Computed values

CH3CH(CH3)N(ads) → CH3C(CH3)N(ads) + H(ads) on Al-terminated NiAl(100) / optB88-vdW//rev-vdW-DF2 (remark: the same calculation in rev-vdW-DF2 missed its lab check) / barrier height from the adsorbed reactant to the transition state: 0.20 eV
(CH3)2NNH2(ads) → CH3N(CH2)NH2(ads) + H(ads) on Mo(110) at a N(CH3)2 precoverage of 4.5 nm⁻², 1.12 nm² cell / optB88-vdW//rev-vdW-DF2 (remark: the same calculation in rev-vdW-DF2 missed its lab check on clean surfaces' barriers; the layer rearranges into a higher form than its reference, and a lower one may exist; the barrier may be too high, as the path starts above the reactants' lowest state) / barrier height from the adsorbed reactant to the transition state: 0.99 eV
HCHO* dissociation to HCO* and H* on the Ru(0001) surface with 1.9 preadsorbed EtCp ligands per nm², 1.59 nm² cell / RPBE//rev-vdW-DF2 / barrier height from the adsorbed reactant to the transition state: 0.12 eV
elementary step cyclo[C(CH2)CHCHCHCH]* → cyclo[C(CH)CHCHCHCH]* + H* on the Ir(100) surface / optB88-vdW//rev-vdW-DF2 (remark: the same calculation in rev-vdW-DF2 missed its lab check) / barrier height from the adsorbed reactant to the transition state: 0.91 eV / transition-state level on the energy profile, with the gas-phase reactant as zero: -3.24 eV